Computed values

crystal  symmetry  system  method  remark  result
hexagonal C1 W1  P-6m2  point defect Sn_i  RPBE on r2SCAN geometries  not checked against measurements; it pushes an atom of C off its site  solution energy of Sn relative to bulk Sn 13.49 eV
zinc-blende ZnS  -  (Al_Zn–Na_Zn) defect complex, charge 0, atom: Na with 4 S at 2.54 to 2.58 Å, part of the defect  r²SCAN  -  Na Bader charge q (ground state) 0.82 e
clean Y2O3(111) slab with the bixbyite structure  -  top Y atom (originally bonded to 5 O) carrying 3 Cl and 1 CH3CN (the surface has 3 H on its O atoms), 1.94 nm² cell  r2SCAN+rVV10  a state may be metastable  Bader partial charge on the yttrium atom 2.20 e; summed ligand Bader charge -2.41 e; outward displacement Δz of the yttrium atom 0.82 Å; shortest surface bond of the Y atom 2.14 Å; remaining back-bond count of the Y atom to the surface 3
gaseous Pd(MeCp)(allyl)  -  name: (allyl)(methylcyclopentadienyl)palladium  G0W0@ωB97X-D3(BJ)//ωB97X-D3(BJ)  not checked against measurements  binding energy of occupied level 19, counted from the highest, with levels of like energy grouped 17.7 eV; binding energy of occupied level 20, counted from the highest, with levels of like energy grouped 18.7 eV; binding energy of occupied level 21, counted from the highest, with levels of like energy grouped 20.9 eV; binding energy of occupied level 22, counted from the highest, with levels of like energy grouped 21.9 eV; binding energy of occupied level 23, counted from the highest, with levels of like energy grouped 23.5 eV; binding energy of occupied level 24, counted from the highest, with levels of like energy grouped 25.3 eV
clean InP(001)-2×4 with mixed dimers  -  reaction NH3(g) → NH2* + H* (dissociative adsorption; NH2 goes to the In atom and H to the P atom) at the two atoms of one dimer (bare In and bare P), 2.77 nm² cell  r2SCAN+rVV10  -  post-reaction bond distance R(N-In) of the newly formed bond 2.08 Å; post-reaction bond distance R(H-P) of the newly formed bond 1.42 Å
rocksalt MgO with 1 substitutional Hf_Mg and 1 V_Mg per 16 f.u.  -  lowest arrangement found, stress-free, space group I4/mmm  r2SCAN+rVV10  not checked against measurements  effective number of neighbours coordinating hafnium 6; largest hafnium shift from the ideal position 0.00 Å; largest oxygen shift from the ideal position 0.13 Å
mono-F-terminated Si(100)-(2×1) (one F bonded to each dimer atom)  -  etch step (*Si)SiF3 + Br(g) → *Si• + SiBrF3(g) (Br• breaking the last Si-Si back bond; once the site has reacted with 2 F2), 1.18 nm² cell  rev-vdW-DF2//r2SCAN+rVV10  r2SCAN+rVV10 missed its lab check on barriers; a barrierless path may exist; semilocal DFT tends to lower or remove radicals' barriers; without the halogen atom's spin-orbit coupling  ETS relative to the separated reactants 0.02 eV
zinc-blende SiGe  F-43m  P on Si's site next to a vacancy of Ge, an ordered alloy, net spin 1 μB at charge 0 and 0 μB at charge -1  DD-r2SCAN  the same atoms are lower as another defect; a lower electronic state was found; such barriers missed their lab check, and real ones can be far lower  ΔEb for h⁺ capture (Marcus), initial charge state -1 0.01 eV
Ge(100)-2×1 with both atoms of every dimer capped by a single H  -  reaction Ge-H* + SiH3(NiPr2) → Ge-NiPr2* + SiH4 (ligand's swap with surface hydrogen), 1.28 nm² cell  r2SCAN+rVV10  -  R(Ge-N) in the transition-state geometry, new bond 2.09 Å; R(Si-H) in the transition-state geometry, new bond 1.63 Å; transition-state interatomic distance of the Ge–H bond broken in the reaction 2.23 Å; transition-state interatomic distance of the Si–N bond broken in the reaction 1.96 Å; lower bound on the TS imaginary frequency 146 cm-1
Cd1 Te1  -  point defect Ge_Te  r2SCAN+rVV10  -  nearest-neighbor Ge-Cd distance (charge state +2) 2.50 Å; Ge dopant offset from the lattice site at q = +2 1.99 Å; nearest-neighbor Ge-Cd distance (charge state -1) 2.55 Å; Ge dopant offset from the lattice site at q = -1 0.10 Å
the reaction Co(Cp)* + O* → Co(cyclo[CCHCHCHCH])* + OH* on Co(0001)  -  -  harmonic transition-state theory on r2SCAN+rVV10//rev-vdW-DF2  the same calculation in rev-vdW-DF2 missed its lab check on barriers; an adsorbate's ring lies on the surface, and has nearly left its metal  log10(k_rev/s⁻¹) at 300 °C, per site at unit coverages 7.2
the reaction Ru(Me-amd)2(CO)2* → Ru(Me-amd)(CO)2* + Me-amd* on Al-terminated RuAl(100) precovered with 4.3 C2H5 per nm²  -  1.61 nm² cell, Me-amd: N,N'-dimethylacetamidinate  harmonic transition-state theory on optB88-vdW//rev-vdW-DF2  the same calculation in rev-vdW-DF2 missed its lab check on clean surfaces' barriers; the barrier may be too high, as the path starts above the reactants' lowest state; only an estimate, as no saddle converged; may be too fast, as any rise to the separated fragments isn't counted  log10(kf/s⁻¹) at 200 °C -9.2; log10(kf/s⁻¹) at 300 °C -6.0; log10(kf/s⁻¹) at 400 °C -3.8; decadic logarithm of the reactive sticking coefficient at 300 °C in the absence of blocking by the layer -15.5
one rhenium atom on an unsupported 1H-WS2 monolayer with two neighbouring columns of sulfur removed  -  -  r2SCAN+rVV10  not checked against measurements; leaving the opening costs more; at its deepest site the atom has taken the place of one W, which it pushed off  ΔE‡ for passage through the sheet from the most stable site 1.80 eV
non-crystalline In–Ga–Zn oxide with [In]:[Ga]:[Zn] = 1:4:1  -  O atom (bonded to 2 In and 2 Ga; 3.41 Å from the defect) at interstitial H (charge -1; as a hydroxyl; nearest metals Zn at 2.3 Å, Ga at 2.3 Å, In at 2.5 Å, Ga at 2.8 Å and Ga at 3.0 Å)  r²SCAN  not checked against measurements; a learned potential made the glass; metals trap two of the electrons, and in HSE06 such forms are almost never as stable as charge +1; without the cell's charged background, about 0.2 eV higher per unit of positive charge; with the core hole its sign may differ  initial-state O 1s core-level binding energy shift relative to the O average in the defect-free film 0.15 eV; ΔEB(O 1s, initial state) with respect to the same site in the defect-free cell -0.10 eV
uncovered (110) face of molybdenum  -  band of the rock of CH3 bonded to N (mixed with the antisymmetric N-C stretch of CH3 bonded to N; the 4th highest in wavenumber of 4 such; one mode per cell) at the reacting site before the step NMe2* → NMe* + CH3* (earlier: NMe2 is adsorbed alone), 1.1 nm² cell  GGA-PBEsol  not checked against measurements  infrared band strength per cell for out-of-plane polarisation 0.0 km/mol
bare anatase TiO2(001)  -  recoil ejection of O from the surface, kick along the outward normal to the O atom, which has 2 O-Ti bonds to the surface and lies 0.01 Å below the highest atom, 1.28 nm² cell at 0 K  r²SCAN  -  mean oxygen-titanium bond length to the surface before the kick 1.96 Å; atoms-in-molecules (AIM) charge on the kicked O before the impulse -1.08 e; average QTAIM charge of the Ti atoms directly bonded to it before the impulse 2.22 e
aniline adsorbed on amorphous Ta2O5 with 4.7 OH per nm²  -  coverage 0.79 per nm², intact  r2SCAN+rVV10  not checked against measurements; one small patch, and a learned potential made the glass; the surface is metastable, as it has a lower form  E_ads (negative for stable adsorption) -1.33 eV
second intermediate in the aqueous cleavage of the Hf-N bond of HfF3-NH2 (a cluster model of the oxidised surface of a nitride of Hf) by H2O2 (keeping its O-O bond)  -  3 further explicit waters, etchant at 1 mol/L, a path on which the metal first binds the new group; at this point: with the bond whole and a new group other than water on the metal  ωB97M-V/SMD//B3LYP-D4  -  Wiberg bond index (WBI) for the Hf-N bond to the departing group 0.36; IAO charge on the central Hf atom 1.80 e; net atomic charge of the leaving N from IAO population analysis -0.79 e
platinum substituting for silicon with added hydrogen close to the interface between Si4O5N2 and Si(001)  -  3.4 Å into the Si from interface 1  TASK  one site in one model; not checked against measurements  +1/0 CTL with respect to the VBM of Si 0.04 eV; 0/-1 CTL with respect to the VBM of Si 0.41 eV
polar orthorhombic (Pca21) Hf0.25Zr0.75O2 with Y on 6.25% of the cation sites and compensating vacancies on 1.56% of the O sites  -  stress-free, one quasi-random Zr23Hf7Y2O63 cell  DFT-LDA  -  mean static dielectric constant at fixed strain 23.9; ε11^S (static, a = long axis) 20.6; κ along b (static, fixed strain) 25.3; low-frequency dielectric constant along [001], the polar axis, at constant strain 25.8
amorphous Ga-Zn mixed oxide with a molar Ga-to-Zn ratio of 2:1  -  O atom (neighbours Ga at 1.83 Å (which has 4 O), Ga at 1.83 Å (3 O), Zn at 1.97 Å (4 O); 2.88 Å from the defect) at an O vacancy (charge +1; the missing O was bonded to 2 Ga and 1 Zn; nearest metals Ga at 1.9 Å, Zn at 2.5 Å, Zn at 2.9 Å, Ga at 3.2 Å and Ga at 3.5 Å)  HSE06 on r2SCAN geometries  not checked against measurements; a learned potential made the glass; this form is never the stable one in HSE06  A_iso(¹⁷O) -76.0 MHz; ¹⁷O hyperfine principal value (smallest in magnitude) -62.0 MHz; intermediate-magnitude principal value of the ¹⁷O hyperfine tensor -63.0 MHz; largest-magnitude ¹⁷O A-tensor principal component -103 MHz
(101) surface of α-cristobalite SiO2 bearing 2.4 trimethylsiloxy and 2.4 OH groups per square nanometer  -  C atom (in a molecule with no bond to the surface; bonded to 2 H, O and C; one of 4 alike) of intact adsorbed Si(OEt)4, coverage 0.61 per nm²  HSE06 ΔSCF on r2SCAN+rVV10 geometries  its lab check passed, but had no case like this; one of several forms of this termination  C 1s BE (vs. E_vac of the adsorbate-free surface, one-point calibration to experiment) 291.40 eV
Hf at the Σ3 (112)[1-10] symmetric tilt grain boundary in fcc Cu  -  substituting for Cu 2.0 Å from the boundary plane, one solute atom per 0.63 nm²  r²SCAN  this method missed its lab check  segregation energy relative to a substitutional site in bulk Cu (negative = favorable segregation) 0.07 eV
baddeleyite-type HfO2  -  (Lu_Hf–Sn_Hf) defect complex, charge 0, spin 1/2, about C1 symmetry, nucleus: Hf with 7 O at 2.00 to 2.32 Å, 2.15 Å from the atom with the most spin  DD-PBE0 on HSE06 geometries  the isotropic part lacks core polarization  isotropic hyperfine coupling constant of ¹⁷⁷Hf -23.9 MHz; axial part (A∥ − A_iso)/2 of the ¹⁷⁷Hf hyperfine tensor 1.12 MHz
slab of hexagonal wurtzite Zn0.67Mg0.33O(0001) in contact on both sides with the N-terminated surface of short-circuited WN(0001) electrodes  -  8 cation planes thick, ordered alloy with zigzag chains of the rarer cation, NiAs-type WN strained to fit the film, abrupt single-domain model, at the interface that the polarization points toward  r2SCAN+rVV10  not checked against measurements; an electrode reconstructed  distance along the interface normal from the film's last cations to the 1st electrode layer 1.93 Å; buckling of the interfacial electrode plane 0.05 Å; net Bader charge on the half of the electrode adjacent to the interface -4.28 e/nm²; mean Bader charge q_Bader of the film's outermost O -1.37 e; z(outermost O) − z(outermost cations) in the film (z pointing outward) -0.62 Å
Al1 N1  -  (Zn_Al–Zn_Al) defect complex, charge -1, spin 1/2, about Cs symmetry, nucleus: N with 4 Al at 1.88 to 1.90 Å, 2.95 Å from the atom with the most spin, mean of 2 alike  HSE  -  principal component of A(¹⁴N) with the smallest absolute value -0.22 MHz; intermediate-magnitude principal value of the ¹⁴N hyperfine tensor -0.24 MHz; principal ¹⁴N hyperfine coupling constant of largest magnitude 3.16 MHz; core-polarization contribution to the ¹⁴N isotropic hyperfine coupling constant -0.99 MHz
H3O⁺-accompanied HF cleavage of the Si-N bond of SiF2-NH in the SiF2NH(SiH2NH) ring (aq, silicon nitride cluster)  -  3 further explicit waters, etchant at 1 mol/L, its parts already together, associative path  LC-ωPBE-D3(BJ)/SMD//B3LYP-D4  this method missed its lab check; in ωB97M-V/SMD it lies below a neighboring minimum, so is no barrier from that side  first transition-state free energy with respect to infinitely separated reactants (silicon–fluorine bond formation and hydrogen transfer, 25 °C) 30.1 kJ mol⁻¹
HfO2 on InGaZn4O7 (both amorphous)  -  O atom (bonded to 2 Zn at 2.06 to 2.20 Å, 1 In at 2.14 Å and 1 Hf at 2.16 Å; 3.1 Å from the defect's centre; 1.0 Å into the amorphous InGaZn4O7 from the interface) at an O vacancy (charge +2; 0.6 Å into the amorphous InGaZn4O7 from the interface) in a stack  HSE06 ΔSCF  atoms' shifts narrowly missed their lab check; one small model of the interface; includes a wider rearrangement of the stack  O 1s binding energy shift relative to the average inside the defect-free amorphous InGaZn4O7 -0.44 eV
diamond(111), with one F on each top C atom  -  etch step (*C)3CF + F(g) → (*C)2CF2 + *C• (F• breaking the C-C back bond), 0.88 nm² cell  transition-state theory on rev-vdW-DF2//r2SCAN+rVV10  r2SCAN+rVV10 missed its lab check on barriers; semilocal DFT tends to lower or remove radicals' barriers  log10 of the rate of passing over the activation barrier in s⁻¹ per available site, gas reactant at 1 Torr, 25 °C -80.8; log10 of the rate of passing over the activation barrier in s⁻¹ per available site, gas reactant at 1 Torr, 250 °C -44.5; log10 of the rate of passing over the activation barrier in s⁻¹ per available site, gas reactant at 1 Torr, 600 °C -25.1; common logarithm of the elementary-step rate constant in s⁻¹ at 25 °C, referenced to the adsorbed state -75.6; common logarithm of the elementary-step rate constant in s⁻¹ at 250 °C, referenced to the adsorbed state -38.2
InGaZnO4  P2/m  vacancy of O next to a vacancy of O, Ga and Zn ordered in rows, charge +1, spin 1/2, on the O site with 3 In and 1 Zn at a mean 2.12 Å and the O site with 3 In and 1 Zn at a mean 2.12 Å, about C2h symmetry, nucleus: Zn with 4 O at 1.93 to 2.17 Å, 3.75 Å from the atom with the most spin, mean of 2 alike  PBEsol on HSE06 geometries  this charge is never the stable one; the isotropic part lacks core polarization  isotropic part of the zinc-67 hyperfine coupling 20.9 MHz; ⁶⁷Zn anisotropic hyperfine constant b (A∥ = a + 2b) 1.56 MHz
gaseous MoCl4(NEt2)  -  name: tetrachloro(diethylamido)molybdenum  binary-encounter-Bethe (BEB) theory on G0W0 levels//ωB97X-D3(BJ)  not checked against measurements  maximum of the total ionization cross section σ_ion(E) for electron collisions 33.0 Å²; energy of the electron-impact ionisation cross-section maximum 70 eV
sapphire (Al2O3)  -  (Ga_Al–V_O) defect complex, charge +1, spin 1/2, about C1 symmetry, nucleus: O with 3 Al at 1.86 to 1.97 Å and 1 Ga at 1.90 Å, 1.9 Å from the atom with the most spin  r2SCAN on HSE06 geometries  this charge is never the stable one; in a test radical the isotropic part was over 25% off the all-electron value  isotropic part of the ¹⁷O hyperfine tensor -21.3 MHz; axial component of the ¹⁷O hyperfine tensor, (A∥ − A_iso)/2 -6.37 MHz